Computed values

amorphous Si3N4 with 4.3×10¹⁴ cm⁻² NH2 and 4.3×10¹⁴ cm⁻² NH, reaction N-H* + WCl5 → N-WCl4* + HCl at a full inhibitor layer of acetic acid (bound by AcOH + NH2* → C2H3O2* + NH3; 4.3 per nm²), surface cell area 1.16 nm², p = 10 Pa
functional: transition-state theory on rev-vdW-DF2//r2SCAN+rVV10
remark: not checked against measurements; its edge-sharing tetrahedra may be unusually reactive; one patch of a glass that a learned potential made; the slab has a lower form; with estimated vibrations
log10 of the net rate per site in s⁻¹, ignoring competing reactions (250 °C): -10.8
log10 of the net rate per site in s⁻¹, ignoring competing reactions (400 °C): -8.8
log10 of the net rate per site in s⁻¹, ignoring competing reactions (550 °C): -7.5

amorphous SiO2 with 4.1 OH per 100 Å² of surface, reaction O-H* + MoO2Cl2 → O-MoO2Cl* + HCl at a full inhibitor layer of methanesulfonic acid (bound by MeSO3H + OH* → CH3SO3* + H2O; 3.4 per nm²), less one molecule per cell,, surface cell area 1.45 nm², p = 10 Pa
functional: transition-state theory on optB88-vdW//r2SCAN+rVV10
remark: not checked against measurements; one patch of a glass that a learned potential made; the slab has a lower form; with estimated vibrations
log10 of the net rate per site in s⁻¹, ignoring competing reactions (250 °C): -3.0
log10 of the net rate per site in s⁻¹, ignoring competing reactions (400 °C): -2.6
log10 of the net rate per site in s⁻¹, ignoring competing reactions (550 °C): -2.2